First-principles data

Q: What does DD-PBE0 on HSE06 geometries give for C on Si's site next to C on Si's site in 3C-SiC (F-43m) (3C polytype, charge +1, spin 1/2, about Cs symmetry, nucleus: C with 1 C at 1.53 Å and 3 Si at 1.96 to 1.97 Å, 3.15 Å from the atom with the most spin, mean of 2 alike)?
A: The A$_{iso}$(¹³C) is 6.36 MHz, the b(¹³C) (where A∥ = a + 2b) is 2.85 MHz and the spin density integrated over the atom's Voronoi cell is 0.025 electrons.